Calculated properties

DFT-r2SCAN predicts that La6 Rh1 Ru2 (space group C2/m) has a net magnetization of 0.019 T and a spin polarisation at the Fermi level of 17 %.

r²SCAN+rVV10 gives V2TeSe3 (space group Pm) a net magnetization of 0.22 T and a spin polarisation at the Fermi level of 54 %.

DFT-r2SCAN gives Ca1 Pd1 Y2 (space group Cmcm) a net magnetization of 0.13 T and a spin polarisation at the Fermi level of 10 %.

DFT-r2SCAN gives F7 Na3 Pa1 (space group Cm) a net magnetization of 0.069 T.